[r²SCAN+rVV10] cobalt cluster containing 2 atoms, supported on platinum(111), most favorable lying-down configuration (remark: includes a change of the slab's own moment): shortest Co-Co distance within the cluster = 2.49 Å, shortest distance to a surface Pt atom = 2.43 Å, net Bader charge on the cluster = 0.99 e, net Hirshfeld spin moment on the cluster = 4.6 μB, adhesion energy against the free cluster frozen in this shape (positive if bound) = 6.53 eV
[BEEF-vdW on rev-vdW-DF2 geometries] (110) face of bare molybdenum, ordered monolayer of the thiol C11H24S (R-SH → RS* + ½ H2, R = undecyl), grafting density 4.09 molecules/nm², 2 per simulation cell (remark: not checked against measurements): reaction energy per molecule (from the uncoated surface and the gas, negative if favourable) = -2.87 eV, work function of the uncoated surface = 4.80 eV